Computed values

Al2Ga2Sb3As (space group #5) by PBE+D3 -> orientationally averaged effective hole mass (harmonic average) 0.068 mₑ